Calculated properties

PET-OMat-S (machine-learned potential) run on Au₃Bi₅Sb (gold bismuth antimonide) [P31m] finished: second-order elastic constant C44 = 14.48 GPa, Poisson's ratio (Hill) = 0.404, longitudinal sound speed in the polycrystalline material = 2.510 km/s, aggregate shear-wave velocity V_S = 1.008 km/s, Debye temperature Θ_D from the average sound velocity = 113.0 K
r²SCAN run on IrPTe [Pca21] finished: hole eff. mass (directional harmonic avg.) = 0.427 mₑ